Simulation summary

EAM (force field) gives AgPb₃ [Fm3̄m] a highest zone-center phonon frequency of the computed cell of 78.81 cm⁻¹.
GGA-PBE predicts that Rb₂HfF₆ [P3̄m1] has a highest zone-center phonon frequency of the computed cell of 570.0 cm⁻¹.
DFT-LDA predicts that Sr₂TiSnO₆ [Fm3̄m] has a highest zone-center phonon frequency of the computed cell of 850.1 cm⁻¹.
SevenNet-l3i5 (machine-learned potential) predicts that BaSrZr₂O₆ [R3m] has a highest zone-center phonon frequency of the computed cell of 806.7 cm⁻¹.
GGA-PBE gives Sr₆SnPbO₂ [Fm3̄m] a highest zone-center phonon frequency of the computed cell of 304.2 cm⁻¹ and an excess enthalpy over a mechanical mixture of Pm3̄m Sr₃PbO and Pm3̄m Sr₃SnO of 0.359 meV/atom.
GFN1-xTB (tight binding) predicts that Sn₅Si₃ [P4̄3m] has a highest zone-center phonon frequency of the computed cell of 354.4 cm⁻¹ and a ΔE_mix vs. Fd3̄m Si and Fd3̄m Sn of 147.5 meV/atom.
GGA-PBE gives Al₂SbAs [P4̄m2] a highest zone-center phonon frequency of the computed cell of 360.4 cm⁻¹ and an excess enthalpy over a mechanical mixture of F4̄3m AlAs and F4̄3m AlSb of 32.70 meV/atom.
GGA-PBEsol gives HfTi₃O₈ [I4̄2m] a highest zone-center phonon frequency of the computed cell of 788.6 cm⁻¹.
AM05 gives HfZrGeSiO8 [I-4] a highest zone-center phonon frequency of the computed cell of 836.0 cm⁻¹.
SevenNet-0 (machine-learned potential) gives K₂La₂ZrSn₃O₁₂ [I4mm] a highest zone-center phonon frequency of the computed cell of 769.7 cm⁻¹.
rev-vdW-DF2 predicts that Na₃LiCl₄ [Pm3̄m] (remark: doubtful) has a highest zone-center phonon frequency of the computed cell of 231.5 cm⁻¹.
SevenNet-0 (machine-learned potential) gives Pb₂ZrHfO₆ [I4/m] a highest zone-center phonon frequency of the computed cell of 767.0 cm⁻¹.
PET-MAD-S 1.6 (machine-learned potential) predicts that a sheet of SrPSe3 has a highest zone-center phonon frequency of the computed cell of 460.5 cm⁻¹.
RPBE+D3 gives In4SbAs3 [P-43m] (remark: doubtful) a highest zone-center phonon frequency of the computed cell of 195.5 cm⁻¹.
PET-OMat-S (machine-learned potential) predicts that La₂Pt₃AuSn₂Si₂ [C2] has a highest zone-center phonon frequency of the computed cell of 298.0 cm⁻¹.
GGA-PBE gives GaAlAsP [I2₁2₁2₁] a highest zone-center phonon frequency of the computed cell of 417.5 cm⁻¹ and an excess enthalpy over a mechanical mixture of P4̄m2 GaAlP₂ and P4̄m2 GaAlAs₂ of 4.817 meV/atom.
PET-OMAD-S (machine-learned potential) predicts that Sb₄Sn₇Ge [P2] has a highest zone-center phonon frequency of the computed cell of 146.4 cm⁻¹.
SevenNet-0 (machine-learned potential) gives Ba₆SiGeO₁₀ [I4̄2m] a highest zone-center phonon frequency of the computed cell of 835.8 cm⁻¹.
DFT-LDA gives Cd₂SeS [P4̄m2] a highest zone-center phonon frequency of the computed cell of 283.2 cm⁻¹ and an excess enthalpy over a mechanical mixture of F4̄3m CdS and F4̄3m CdSe of 5.772 meV/atom.
PET-OMAD-S (machine-learned potential) predicts that a 2D slab of HfSnMoS₆ has a highest zone-center phonon frequency of the computed cell of 330.1 cm⁻¹.
GGA-PBE predicts that Li₂TaNbO₆ [R3] has a highest zone-center phonon frequency of the computed cell of 763.2 cm⁻¹ and an excess enthalpy over a mechanical mixture of R3̄ LiNbO₃ and R3̄ LiTaO₃ of 1.096 meV/atom.
GGA-PBE gives Au₃Y₃SeS₅ [R3] a highest zone-center phonon frequency of the computed cell of 292.7 cm⁻¹.
SevenNet-l3i5 (machine-learned potential) gives WTeMo₂O₁₂ [I4mm] a highest zone-center phonon frequency of the computed cell of 1003 cm⁻¹.
GGA-PBE predicts that Mg₃ZnO₄ [Pm3̄m] has a highest zone-center phonon frequency of the computed cell of 505.6 cm⁻¹ and an excess enthalpy over a mechanical mixture of Fm3̄m MgO and Fm3̄m ZnO of -3.771 meV/atom.